Simulation summary

With harmonic transition-state theory on RPBE//rev-vdW-DF2, we obtain for the reaction Ir(EtCp)(CO)2* → Ir(EtCp)(CO)* + CO* on Ir(111) precovered with 5.6 CO per nm² (1.61 nm² cell) (remark: any barrier to entering the layer is left out; may be too fast, as any rise to the separated fragments isn't counted) a common logarithm of the reaction probability per surface collision from the gas phase at 300 °C, layer blocking not included of -14.0.

With harmonic transition-state theory on rev-vdW-DF2, we obtain for the reaction RuCp2* → Ru(cyclo[CCHCHCHCH])(Cp)* + H* on Ru(0001) precovered with 7.5 NH per nm² (1.59 nm² cell) (remark: this method missed its lab check on clean surfaces' barriers; the layer has a lower arrangement that the search missed; any barrier to entering the layer is left out; may be too fast, as any rise to the separated fragments isn't counted) a common logarithm of the reaction probability per surface collision from the gas phase at 300 °C, layer blocking not included of -0.7.

Calculations on the reaction (CH3)2NNH2* → N(CH3)2* + NH2* on Rh(111) precovered with 3.0 CH2CHCH2 per nm² (1.01 nm² cell) with harmonic transition-state theory on RPBE//rev-vdW-DF2 (remark: any barrier to entering the layer is left out; may be too fast, as any rise to the separated fragments isn't counted) yield a common logarithm of the reaction probability per surface collision from the gas phase at 300 °C, layer blocking not included of -16.9.

With harmonic transition-state theory on RPBE//rev-vdW-DF2, we obtain for the reaction MoCp2Cl2* → MoCpCl2* + (Cp)* on Mo(110) precovered with 9.1 CO per nm² (1.75 nm² cell) (remark: the barrier may be far too high, as the path may not begin at the reactant's lowest pose; any barrier to entering the layer is left out; no saddle, and the path may rise further; may be too fast, as any rise to the separated fragments isn't counted) a common logarithm of the reaction probability per surface collision from the gas phase at 300 °C, layer blocking not included of -16.1.